Simulation summary

With HSE06@PBE, we obtain for a 2D sheet of hexagonal In2SeS [P63mc, no. 186] (layer number N = 1) a computed band gap of 2.5 eV.
With PBE+D3(BJ), we obtain for a 2D sheet of hexagonal GaS [P63mc, no. 186] (layer number N = 1) a cleavage energy of 0.3 J/m².